{"formula": "monoclinic C2 Mo2 Nb1 W1", "sg": "#4", "case": "(001) face, thickness t = 18.2 Å", "xc": "SOGGA", "work function Φ [eV]": 3.87}
{"formula": "monoclinic Ag5 Al4 Cu1", "sg": "#6", "case": "neutral silver-on-aluminum antisite (Ag_Al) (site 4 of 4), 40-atom cell, chemical potentials of the pure elements", "xc": "HSE", "remark": "doubtful: it includes the strain energy of another functional's geometry", "formation energy E_f [eV]": 0.27}
{"formula": "hexagonal Ni12 P7 Y2", "sg": "#174", "case": "sulfur-for-phosphorus substitution (S_P) (3-fold site), on 1 of 14 sublattice sites", "xc": "r2SCAN+rVV10", "electronic DOS in a window of about ±0.4 eV centered on the Fermi energy [states/eV per atom]": 0.531}
{"formula": "orthorhombic Ge1 Si1 Sn1", "sg": "#74", "case": "(010) face, 4.2-Å-thick slab passivated with hydrogen", "xc": "r²SCAN", "computed band gap Eg [eV]": 0.82}
{"formula": "tetragonal C4 Nb1 Ta2 Ti1", "sg": "#99", "case": "scandium-for-tantalum substitution (Sc_Ta) (site 1 of 2), on 1 of 8 sublattice sites", "xc": "GGA-PBEsol", "electronic DOS in a window of about ±0.4 eV centered on the Fermi energy [states/eV per atom]": 0.294}
{"formula": "Rh3CuAl4", "sg": "Pmmm", "case": "neutral Al-on-Rh antisite (site 1 of 2), 32-atom cell", "xc": "BEEF-vdW", "electronic DOS in a window of about ±0.4 eV centered on the Fermi energy [states/eV per atom]": 0.373}
{"formula": "tetragonal ordered TiNi6Al0.5Ga0.5", "sg": "#139", "xc": "GGA-PBEsol", "average volume per atom [Å3/atom]": 11.1}
{"formula": "Ta2NbN3", "sg": "Amm2", "xc": "PET-OMat-S (machine-learned potential)", "bulk modulus B [GPa]": 335}